Computed values

Task: estimate the r²SCAN result for the (001) NiAuSn4 surface (P2_1/c) (6.6 Å thick film).
Answer: surface energy per unit area 0.40 J/m^2

Task: estimate the HSE06 result for the (101) BeAg2I4 surface (I-42m) (11.2 Å thick film).
Answer: electron affinity χ 2.88 eV

Q: What does HSEsol give for the (010) BaScCuSe3 surface (P2_1/m) (6.0 Å thick film)?
A: The electron affinity χ is 3.17 eV.

Q: What does mBEEF give for the point defect Sb_Ti in TiCr2 (Fd-3m) (on 1 of 8 sublattice sites)?
A: The energy of substitution is 0.13 eV.

Task: estimate the LDA result for LaNiO6I (P312) (remark: doubtful).
Answer: hole effective mass (harmonic mean over directions) 6.771 mₑ

Q: What does GGA-PBEsol give for CsMo3Te3 (P6_3/m)?
A: The elastic constant C44 is 12.99 GPa, the Poisson's ratio (Hill) is 0.260, the vL (polycrystal) is 2.687 km s⁻¹, the polycrystalline transverse sound velocity is 1.530 km s⁻¹ and the Debye characteristic temperature from elastic data is 165.2 K.

Q: What does r²SCAN give for the point defect Mo_Nb (next to 9 Nb and 5 Ta) in Ta2Nb5 (C2/m) (on 1 of 20 sublattice sites)?
A: The cell length a is 9.868 Å, the length of lattice vector b is 4.672 Å, the cell length c is 5.470 Å, the mean dopant-site bond length (CN = 14) is 3.028 Å and the atomic volume change ΔΩ/Ω0 is -0.537 %.

Task: estimate the PET-OMat-S (machine-learned potential) result for NdCoAsO (P4/nmm).
Answer: V/N 16.5 Å3/atom

Q: What does r2SCAN+SOC give for the neutral point defect Vac_Y in YTi2Rh2 (I4/mmm) (25-site supercell, all Δμ = 0 relative to the elemental phases)?
A: The E_form is 3.69 eV.

Q: What does SG4 give for the point defect Si_Sb in La2YSb2 (P4/mbm) (on 1 of 16 sublattice sites) (remark: doubtful: it includes the strain energy of another functional's geometry)?
A: The energy of substitution is 0.88 eV.

Task: estimate the r²SCAN result for the neutral point defect Li_Ru in LiCa2RuO6 (P2_1/c) (calculated in a cell of 40 atoms) (remark: doubtful).
Answer: DOS within ~0.4 eV of EF 0.307 states/eV per atom, spin polarisation in the vicinity of the Fermi level -52.42 % and total spin magnetic moment of the cell 3.001 μ_B

Task: estimate the SevenNet-l3i5 (machine-learned potential) result for the (110) surface of ThNiSi (I41md) (4.3 Å film).
Answer: surface energy per unit area 1.39 J/m^2

Task: estimate the r2SCAN+D3(BJ) result for the point defect Hf_In in ZnInAlTe4 (I-4) (on 1 of 5 sublattice sites) (remark: doubtful: it includes the strain energy of another functional's geometry).
Answer: energy of substitution 0.64 eV

Q: What does MGGAC give for C substituting for O (next to 2 Zr) in Ruddlesden-Popper Ba2ZrO4 (I4/mmm) (1 in 20)?
A: The total spin magnetic moment of the cell is 2.014 μ_B.

Q: What does MS-B86bl give for FeIr2Zn (P4/mmm)?
A: The DOS within ~0.4 eV of EF is 0.735 states/eV per atom and the largest local spin magnetic moment μ_spin is 2.624 μ_B.

Q: What does MS-B86bl give for SrPuO4 (R-3m) (remark: doubtful: it includes the strain energy of another functional's geometry)?
A: The formation enthalpy is -2.68 eV per atom.

Task: estimate the r²SCAN result for the (010) ordered CdS0.25Se0.75 surface (C2/m) (3.9 Å thick film).
Answer: electron affinity χ 4.16 eV

Task: estimate the r²SCAN result for the point defect Gd_Nb (12-fold site) in Nb5Se4 (I4/m) (on 1 of 15 sublattice sites).
Answer: DOS within ~0.4 eV of EF 0.539 states/eV per atom, spin polarisation in the vicinity of the Fermi level -0.93 %, total spin magnetic moment of the cell 7.149 μ_B and largest local spin magnetic moment μ_spin 6.851 μ_B

Q: What does SOGGA give for V8N (P4_2/mnm)?
A: The DOS within ~0.4 eV of EF is 1.055 states/eV per atom.

Task: estimate the HSE06 result for IrPt2 (P-3m1) (remark: doubtful: it includes the strain energy of another functional's geometry).
Answer: formation enthalpy 0.07 eV per atom

Q: What does SCAN+rVV10 give for Sc2N (I41/amd) (remark: doubtful: it includes the strain energy of another functional's geometry)?
A: The formation enthalpy is -1.46 eV per atom.

Q: What does GGA-PBEsol give for cubic K2ReBr6 (remark: not the ground state)?
A: The Poisson's ratio (Hill) is 0.292, the vL (polycrystal) is 2.305 km s⁻¹, the polycrystalline transverse sound velocity is 1.250 km s⁻¹ and the Debye characteristic temperature from elastic data is 132.8 K.

Q: What does r2SCAN+D3(BJ)-ATM give for a sheet of GeAs2 (Pbam) (2 layers)?
A: The cleaving energy is 0.32 J/m^2.

Task: estimate the r2SCAN+SOC result for the (001) surface of ZrMoGe (Pnma) (8.3 Å film).
Answer: WF 4.17 eV

Q: What does r2SCAN+SOC give for the (100) Nb3Si2 surface (P4/mbm) (16.8 Å thick film)?
A: The WF is 4.27 eV.

Q: What does r2SCAN-L give for a neutral O interstitial in Cr (Im-3m) (32-atom cell)?
A: The DOS within ~0.4 eV of EF is 0.810 states/eV per atom.

Q: What does SOGGA give for epsilon-TiO?
A: The DOS within ~0.4 eV of EF is 0.264 states/eV per atom.

Task: estimate the GGA-PBEsol result for a neutral Hf vacancy in a sheet of HfZrTaSe6 (36-atom cell, from the pure elements).
Answer: E_form 4.65 eV

Q: What does r²SCAN give for the point defect In_Tl in LuTlS2 (R-3m) (on 1 of 7 sublattice sites)?
A: The energy of substitution is 0.43 eV.

Task: estimate the LDA result for CdHg2Te3 (I-4m2) (remark: doubtful: it includes the strain energy of another functional's geometry).
Answer: formation enthalpy -0.20 eV per atom

Task: estimate the SCAN+rVV10 result for Sn3Sb2As (I4/mmm) (remark: doubtful: it includes the strain energy of another functional's geometry).
Answer: formation enthalpy 0.02 eV per atom

Task: estimate the HSE06 result for the point defect Au_Pd in La2Pd2O5 (P4_2/m) (on 1 of 8 sublattice sites).
Answer: cell length a 6.705 Å, cell length c 5.637 Å, mean dopant-site bond length (CN = 4) 2.156 Å and atomic volume change ΔΩ/Ω0 0.854 %